r²SCAN with HSE06 band edges run on RuSi on amorphous ZrO2 (remark: a learned potential made the glass; doubtful) finished: p-type Schottky barrier = 3.723 eV
r²SCAN with HSE06 band edges run on crystalline TaTiC₂ in contact with amorphous Al₂O₃, interfacial oxygen 4.5 nm⁻² (remark: a learned potential made the glass; doubtful) finished: p-type Schottky barrier = 4.214 eV